Formula  Space group  Case  Theory  Result
(010)-oriented HRbS surface  P2_1/m, no. 11  10.1 Å thick film  PBEsol  E_surf 0.2 J m⁻²
r-Al2Ti  -  neutral Ti-site vacancy, Ti-rich limit, 24-atom supercell  SevenNet-0 (machine-learned potential)  E_form 1.8 eV